Computed values

formula	symmetry	case	method	remark	emission width at 0 K (hole capture at charge +1) [eV]
bixbyite In2O3	Ia-3	P on O's site, net spin 1 μB at charge +2 and 0 μB at charge +1	HISS	it has rearranged away from the named sites; one charge is never the lowest (negative U); the host also self-traps holes; such values missed their lab check	0.43